Simulation summary

At the r²SCAN level, an O vacancy near the interface of amorphous Al2O3 on β-Ga2O3(-201) (3.4 Å into the amorphous Al2O3 from interface 2, at a site bonded to 3 Al, Fermi level at the VBM of β-Ga2O3, against O2 molecules) (remark: one site in one model; not checked against measurements) shows a formation energy of the defect with charge q = +1 of 4.05 eV and a formation energy of the defect with charge q = 0 of 6.93 eV.

At the r²SCAN level, the N_O defect in amorphous InGaZnO4 (Fermi level at the conduction band edge, reference states ½N2 and ½O2, oxygen site with original nearest neighbors Ga (1.82 Å) and In (2.10, 2.11 Å)) (remark: a learned potential made the glass; not checked against measurements, and a related check on crystals missed; one site in one model) shows a formation energy at charge +1 of 5.67 eV.

According to HSE, a Si monovacancy near the interface between HfO2 and Si(001) (4.6 Å into the Si from interface 1, the upper (001) face of Si against HfO2, at a site bonded to 4 Si, Fermi level at the VBM of Si, against Si) (remark: one site in one model; the defect moves or rebonds away from this site; not checked against measurements) has a formation energy of the defect with charge q = 0 of 2.37 eV and a formation energy of the defect with charge q = -2 of 4.56 eV.

According to optB88-vdW//rev-vdW-DF2, CH3C(CH2)NC(CH3)NC(CH2)CH2 adsorption on Ni-terminated δ-Ni2Si(100), axes ordered b < a < c (remark: the same calculation in rev-vdW-DF2 missed its lab check) has a formation energy relative to CH4(g), NH3(g) and H2(g) of 6.80 eV.

According to r²SCAN+rVV10//rev-vdW-DF2, RuF adsorbed on the Ru(0001) surface precovered with 11.8 × 10^14 O atoms/cm² (A = 1.02 nm²) (remark: the same calculation in rev-vdW-DF2 missed its lab check on clean surfaces) has an energy of formation from Ru(s), HF(g) and H2(g) of 1.30 eV and a change in E_ads with respect to the pristine surface (positive = less strongly bound) of 1.13 eV.

According to r²SCAN+rVV10//rev-vdW-DF2, PO* on Al-terminated RuAl(100) (remark: the same calculation in rev-vdW-DF2 missed its lab check) has a formation energy relative to H2O(g), PH3(g) and H2(g) of -1.46 eV.

At the HSE level, F interstitial in amorphous In-Ga-Zn-O (In:Ga:Zn = 3:1:2) (site where it relaxes to a fluoride ion in the -1 charge state, d(F–In) = 2.09, 2.30, 2.56 Å, EF = EC, μ_F = ½E(F2)) (remark: a learned potential made the glass; not checked against measurements; one site in one model) shows a formation energy at charge -1 of -2.69 eV.

At the optB88-vdW//rev-vdW-DF2 level, CCHCC adsorbed on Mo(110) (remark: the same calculation in rev-vdW-DF2 missed its lab check) shows an E_form using CH4 gas and H2 gas as references of 3.78 eV.

At the HISS level, V_O near the a-ZrO2/a-Al2O3 interface (depth 5.4 Å from interface 1 into amorphous ZrO2, site bonded to 3 Zr, EF at VBM(a-ZrO2), relative to gas-phase O2 molecules) (remark: one site in one model; not checked against measurements) shows a formation energy of the defect with charge q = +1 of 1.53 eV and a formation energy of the defect with charge q = 0 of 6.12 eV.

At the r²SCAN level, Cl_O in amorphous In-Ga-Zn-O (In:Ga:Zn = 10:1:1) (Fermi level at the conduction band edge, reference states ½Cl2 and ½O2, oxygen site with original nearest neighbors Ga (1.84 Å) and In (2.04, 2.14 Å)) (remark: a learned potential made the glass; not checked against measurements; one site in one model; the ion has left its site, so it's more like an interstitial near a neutral vacancy; in a larger cell the conduction band may take its electrons; includes a lasting rearrangement of the glass) shows a formation energy at charge -1 of 2.47 eV.

At the DD-PBE0 level, interstitial molecular O2 in amorphous Ga2O3 (at the edge of a void, where it stays an S = 1 O2 molecule at net charge 0, neither O attached to a metal, electron chemical potential at the CBM, O2 gas reservoir) (remark: a learned potential made the glass; not checked against measurements, and a related check on crystals missed; without dispersion; one site in one model) shows a formation energy at charge 0 of 0.13 eV, a formation energy at charge -1 of -0.58 eV and a formation energy at charge -2 of -1.93 eV.

According to DD-PBE0, O-site N in amorphous In-Ga mixed oxide ([In]:[Ga] = 3:1) (O site, d(O–Ga) = 1.89, 1.98 Å and d(O–In) = 2.15, 2.45 Å in the defect-free cell, EF = E_CBM, chemical potentials from ½N2 and ½O2) (remark: a learned potential made the glass; not checked against measurements, and a related check on crystals missed; a single hole may be bound too weakly; one site in one model) has a formation energy at charge 0 of 4.77 eV.

According to optB88-vdW//rev-vdW-DF2, CHCN* on Si-terminated NiSi2(111) (remark: the same calculation in rev-vdW-DF2 missed its lab check) has a formation energy relative to CH4(g), NH3(g) and H2(g) of 3.43 eV.

According to r²SCAN, F_O in amorphous In-Ga-Zn-O (In:Ga:Zn = 2:1:3) (O site, d(O–Zn) = 1.94, 1.97 Å and d(O–In) = 2.12, 2.27 Å in the defect-free cell, EF = E_CBM, chemical potentials from ½F2 and ½O2) (remark: a learned potential made the glass; not checked against measurements; one site in one model) has a formation energy at charge +1 of -1.13 eV.

According to RPBE//rev-vdW-DF2, Ir(cyclo[C(CHCH3)CHCHCHCH])(CO)2 adsorbed on Ir(111) (remark: the same calculation in rev-vdW-DF2 missed its lab check) has a reaction energy to form it from solid iridium and gaseous CH4, H2O and H2 of 11.02 eV.

At the RPBE//rev-vdW-DF2 level, SiClOCH3 adsorbed on Si-terminated NbSi2(10-12) (remark: the same calculation in rev-vdW-DF2 missed its lab check) shows a formation energy relative to CH4(g), H2O(g), SiH4(g), HCl(g) and H2(g) of -0.10 eV.

At the optB88-vdW//rev-vdW-DF2 level, SiH3* on Rh(111) at an acac precoverage of 1.9 nm⁻² (1.57 nm² cell, acac: acetylacetonate) (remark: the same calculation in rev-vdW-DF2 missed its lab check on clean surfaces; an adsorbed state may be short-lived) shows an E_form using SiH4 gas and H2 gas as references of -1.69 eV.

According to r²SCAN+rVV10//rev-vdW-DF2, Cu(CH3N(CH3)CH2CH(CH2)O)(dmap) adsorbed on Al-terminated θ-CuAl2(001) (dmap: 1-dimethylamino-2-propoxide) (remark: the same calculation in rev-vdW-DF2 missed its lab check; a bond is so stretched that an adsorbate may be little more than its pieces) has an E_f [Cu(s)/CH4(g)/H2O(g)/NH3(g)/H2(g) references] of 7.25 eV.

At the HSE level, F interstitial in amorphous In-Ga-Zn-O (In:Ga:Zn = 3:2:1) (fluoride when the charge is -1, F bridging Ga, In and In at 1.93, 2.29 and 2.58 Å respectively, Fermi level at the CB minimum, chemical potential set by ½F2) (remark: a learned potential made the glass; not checked against measurements; one site in one model) shows a formation energy at charge -1 of -2.97 eV.

At the DD-PBE0 level, O-site N in amorphous Ga-Zn mixed oxide ([Ga]:[Zn] = 2:1) (O site, d(O–Ga) = 1.85, 2.03 Å and d(O–Zn) = 2.12, 2.15 Å in the defect-free cell, EF = E_CBM, chemical potentials from ½N2 and ½O2) (remark: a learned potential made the glass; not checked against measurements, and a related check on crystals missed; one site in one model; includes a lasting rearrangement of the glass) shows a formation energy at charge +1 of 6.34 eV.

At the HSE06 (relaxed in HSE06) level, an interstitial N2 molecule in amorphous In-Zn oxide (In:Zn = 5:1) (at a site beside a void where it rests at charge 0 as an N2 molecule, with N bonded to In at 2.53 Å, and N bonded to no metal, Fermi level at the conduction band minimum, against N2 gas) (remark: a learned potential made the glass; not checked against measurements; without dispersion; one site in one model) shows a formation energy at charge 0 of 1.24 eV.

According to optB88-vdW//rev-vdW-DF2, CH2C adsorbed on the Si-terminated HfSi(210) surface (b < c < a) (remark: the same calculation in rev-vdW-DF2 missed its lab check) has an E_form using CH4 gas and H2 gas as references of 2.04 eV.

At the HSE06 (relaxed in HSE06) level, an intact H2 molecule in the interstitial space of amorphous In–Ga–Zn oxide (In/Ga/Zn = 3/1/1) (site-averaged next to voids, Fermi level at Ec, reference state: gaseous H2) (remark: a learned potential made the glass; not checked against measurements) shows an E_form (molecular H2, charge 0) of 0.21 eV.

At the RPBE//rev-vdW-DF2 level, Ti(CH3)* on Al-terminated Al3Ti(110) (remark: the same calculation in rev-vdW-DF2 missed its lab check) shows an energy of formation from Ti(s), CH4(g) and H2(g) of 0.97 eV.